First-principles data

Crystal & Symmetry & Theory & Shear modulus of elasticity [GPa] & Young's modulus [GPa] \\
\hline
rhombohedral S1 Tb2 Te1 & R3m, rhombohedral & DFT-r2SCAN & 50 & 124 \\